Simulation summary

compound	symmetry	case	theory	result	experiment
KNi4O8	I4/m	-	r²SCAN+U	density 5.17 g/cm³; energy above competing phases 67 meV/atom; states at Fermi level 0.28 per eV per atom	-
Ta3W2B12	No. 166	-	r2SCAN meta-GGA	density 11.10 g/cm³; energy above competing phases 44 meV/atom; cohesive energy 7.23 eV/atom; states at Fermi level 0.22 per eV per atom	-
BiWSe2	P-6m2	-	r²SCAN+rVV10	density 9.00 g/cm³; energy above competing phases 174 meV/atom; cohesive energy 4.37 eV/atom; states at Fermi level 0.22 per eV per atom	-
Mg4CdZnN4	No. 123	-	r2SCAN meta-GGA	density 3.31 g/cm³; cohesive energy 3.44 eV/atom	-
VW3	No. 223	-	r2SCAN meta-GGA	density 16.20 g/cm³; energy above competing phases 154 meV/atom; cohesive energy 7.08 eV/atom; states at Fermi level 0.87 per eV per atom	-
CdZn2Ge3As2P4	I-42d	-	r2SCAN meta-GGA	density 4.71 g/cm³; energy above competing phases 26 meV/atom; cohesive energy 3.13 eV/atom	-
alpha-zinc silicate	-	-	r2SCAN meta-GGA	density 4.26 g/cm³; energy above competing phases -33 meV/atom; cohesive energy 4.97 eV/atom	density 3.9 g/cm³ (willemite)
BaCdTe2	No. 122	-	r2SCAN meta-GGA	density 5.48 g/cm³; cohesive energy 3.13 eV/atom	-
AlCr(BO3)2	No. 148	-	r2SCAN meta-GGA	density 3.94 g/cm³; energy above competing phases 1 meV/atom; cohesive energy 6.39 eV/atom	-
Cd2ZnAsI3	Pm	-	r²SCAN+rVV10	density 5.02 g/cm³; energy above competing phases 33 meV/atom; cohesive energy 2.17 eV/atom	-
AlB4	P6/mmm	-	r2SCAN meta-GGA	density 2.97 g/cm³; energy above competing phases 200 meV/atom; cohesive energy 5.52 eV/atom; states at Fermi level 0.15 per eV per atom	-
LuRe3B2	No. 191	-	r2SCAN meta-GGA	density 15.42 g/cm³; energy above competing phases 219 meV/atom; cohesive energy 6.78 eV/atom; states at Fermi level 0.61 per eV per atom	-
delafossite CuRhO2	No. 166	-	r2SCAN meta-GGA	density 7.04 g/cm³; energy above competing phases -36 meV/atom; cohesive energy 4.56 eV/atom	-
CaGaF5	No. 15	non-spin-polarized	r²SCAN+U	density 3.48 g/cm³	-
BiSn2Te3	No. 63	-	vdW-DF-cx	density 7.48 g/cm³; energy above competing phases 60 meV/atom; states at Fermi level 0.34 per eV per atom	-
InGeAsS	No. 186	-	r²SCAN+rVV10	density 4.86 g/cm³; cohesive energy 3.56 eV/atom	-
TiV2Pt6	Immm	-	r2SCAN meta-GGA	density 16.48 g/cm³; energy above competing phases 44 meV/atom; cohesive energy 6.07 eV/atom; states at Fermi level 0.62 per eV per atom	-
magnesium diboride	No. 65	-	r2SCAN meta-GGA	density 2.52 g/cm³; energy above competing phases 194 meV/atom; cohesive energy 4.69 eV/atom; states at Fermi level 0.20 per eV per atom	MgB2 (P6/mmm): cohesive energy 323.3 kcal/mol, or 4.673 eV per atom (derived from formation enthalpy at 298 K); MgB2 (hexagonal, P6/mmm): density 2.57 g/cm³ (298 K)
PdPtSe2	Pmmm	-	vdW-DF-cx	density 8.86 g/cm³; energy above competing phases 101 meV/atom	-
Sr2ZrN2	No. 166	-	vdW-DF3-opt2	density 5.08 g/cm³; energy above competing phases 85 meV/atom; states at Fermi level 0.36 per eV per atom	-
Hf8Ti3Ta5Al12	No. 183	-	r2SCAN meta-GGA	density 9.41 g/cm³; energy above competing phases -3 meV/atom; cohesive energy 5.72 eV/atom; states at Fermi level 0.42 per eV per atom	-
Mo2Os2N	No. 166	-	vdW-DF-cx	density 15.44 g/cm³; energy above competing phases 31 meV/atom; states at Fermi level 0.61 per eV per atom	-
SrBeSi	No. 194	-	r²SCAN+rVV10	density 3.22 g/cm³; cohesive energy 3.89 eV/atom; states at Fermi level 0.22 per eV per atom	-
InAl4Bi2Sb3	No. 160	-	r²SCAN+rVV10	density 5.34 g/cm³; energy above competing phases 33 meV/atom; cohesive energy 3.23 eV/atom	-
InAlF6	No. 148	-	r2SCAN meta-GGA	density 4.24 g/cm³; energy above competing phases 0 meV/atom; cohesive energy 4.75 eV/atom	-
Mg12GaP3N4	No. 123	-	r2SCAN meta-GGA	density 2.90 g/cm³; energy above competing phases 57 meV/atom; cohesive energy 3.38 eV/atom; states at Fermi level 0.23 per eV per atom	-
NaAl4W3Re4O27	No. 26	-	r2SCAN meta-GGA	density 6.12 g/cm³; energy above competing phases 48 meV/atom; cohesive energy 6.05 eV/atom; states at Fermi level 0.08 per eV per atom	-
WMo	No. 227	-	r2SCAN meta-GGA	density 14.72 g/cm³; energy above competing phases 7 meV/atom; cohesive energy 6.80 eV/atom; states at Fermi level 0.51 per eV per atom	-
BiMgCdAlTe2	No. 186	-	r²SCAN+rVV10	density 5.24 g/cm³; energy above competing phases 19 meV/atom; cohesive energy 2.90 eV/atom	-
Li5Ag2CuMg4Ge4Te16	P-4	-	r2SCAN meta-GGA	density 4.55 g/cm³; energy above competing phases 12 meV/atom; cohesive energy 2.96 eV/atom	-
SiB4As3	P-43m	-	r²SCAN+rVV10	density 4.59 g/cm³; energy above competing phases 165 meV/atom; cohesive energy 4.88 eV/atom; states at Fermi level 0.19 per eV per atom	-
δ-Ni3Sb	-	-	r2SCAN meta-GGA	density 9.87 g/cm³; energy above competing phases 34 meV/atom; cohesive energy 4.20 eV/atom; states at Fermi level 0.70 per eV per atom	-